DFT results

Q: What does PET-OMAD-S (machine-learned potential) give for CdHg₄Te₅ (I-4, No. 82)?
A: The lowest zone-center optical phonon frequency (negative if imaginary) is 12.54 1/cm.

Task: estimate the MACE-MPA-0 (machine-learned potential) result for Ge₅SSe₃Te (R3m, No. 160) (at a pressure of 1.5 GPa) (remark: doubtful: this method may have relaxed the cell to another structure than the given one).
Answer: lowest zone-center optical phonon frequency (negative if imaginary) -43.18 1/cm